monoclinic Sr2Al3InS8 (space group Pm) was studied in GGA-PBE, where its energy of mixing from SrIn2S4 and SrAl2S4 in the Cccm structure equals 10.54 meV/atom.
A neutral Te interstitial in BiSb3Se3Te3 (space group Cm) (30-atom cell, from the pure elements) was studied in r²SCAN (remark: doubtful: it includes the strain energy of another functional's geometry), where its formation energy equals 2.47 eV.